Calculated properties

| formula | space group | functional | result |
|---|---|---|---|
| Ti4AgZn | #123 | r2SCAN | volume 16.6 Å³ per atom |
| CdMnI4 | #12 | r2SCAN+U+rVV10 | mean Bader basin volume (Cd) 18.4 Å³; mean Bader basin volume (Mn) 13.7 Å³; mean Bader basin volume (I) 44.3 Å³ |
| Ca2Al3Ge | #166 | r2SCAN | field gradient Vzz (Ca) -0.73 ×10²¹ V/m²; field gradient's asymmetry (Ca) 0.00; quadrupole coupling size (Ca) 0.724 MHz; highest NQR line (Ca) 0.155 MHz; field gradient Vzz (Al) 1.99 ×10²¹ V/m²; field gradient's asymmetry (Al) 0.55 |
| CsRbHg2F8 | #82 | r2SCAN | formation energy -1.92 eV per atom |
| hcp Al | - | r2SCAN | permittivity at 633 nm (ε1) -63; permittivity at 633 nm (ε2) 19 |
| HfZrGa2 | Amm2 | r2SCAN | interband ε2 (0.5 eV) 22; interband ε2 (0.75 eV) 27; interband ε2 (1 eV) 24; interband ε2 (1.25 eV) 21; interband ε2 (1.5 eV) 18; interband ε2 (2 eV) 15 |
| Fe2Rh3Zn | #123 | r2SCAN | formation energy -0.36 eV per atom |
| Cs5P2I2 | #64 | r2SCAN+rVV10 | site moments (P) 0.14 μB |
| Cu2MnZr8(PO4)12 | P-1 | r2SCAN+U | mean Bader charge (Cu) 0.74 e; mean Bader charge (Mn) 1.63 e; mean Bader charge (Zr) 2.82 e; mean Bader charge (P) 3.91 e; mean Bader charge (O) -1.51 e |
| CuSbTe | P213 | r2SCAN | quadrupole coupling size (Sb) 258 MHz; highest NQR line (Sb) 77.3 MHz; field gradient Vzz (Te) 12.6 ×10²¹ V/m²; field gradient's asymmetry (Te) 0.00 |
| hexagonal NiSe | - | r2SCAN | elastic constant (C11) 166 GPa; elastic constant (C12) 72.0 GPa; elastic constant (C13) 66.1 GPa; elastic constant (C33) 131 GPa; elastic constant (C44) 39.4 GPa |
| CoPd5As | #123 | r2SCAN | electrons per atom (filled shells, Co 3d) 7.4; band centre from the Fermi level (filled shells, Co 3d) -3.03 eV; electrons per atom (filled shells, Pd 4d) 9.3; band centre from the Fermi level (filled shells, Pd 4d) -2.94 eV; electrons per atom (filled shells, As 4s) 1.6; band centre from the Fermi level (filled shells, As 4s) -12.25 eV |
| K2BaAcF8 | I-4m2 | r2SCAN | site moments (F) 0.13 μB |
| C12H22O4Pb | P-1 | r2SCAN+rVV10 | electrons per atom (filled shells, C 2p) 2.9; band centre from the valence band top (filled shells, C 2p) -4.29 eV; electrons per atom (filled shells, O 2p) 4.7; band centre from the valence band top (filled shells, O 2p) -3.03 eV |
| Nb2Ga3Al4 | #12 | r2SCAN | states at the Fermi level 0.35 per eV per atom |
| BaIrH5 | Pna21 | r2SCAN | energy above hull 0.0 meV/atom; cohesive energy 3.56 eV/atom; density 6.87 g/cm³; formation energy with spin-orbit coupling -0.584 eV/atom |